According to PBEsol on rescaled r²SCAN geometries, a freestanding 1.3 nm (0001) film of TaN [P-6m2] (9 atomic planes, Ta termination on each side, ordered Cl adsorption on the top surface at 6.7 atoms nm⁻²) (remark: not checked against measurements; the adsorbed atoms are so close that they probably repel and overlap) has a [E(slab + n Cl) − E(slab) − (n/2) E(Cl2)]/n without ZPE of -3.39 eV.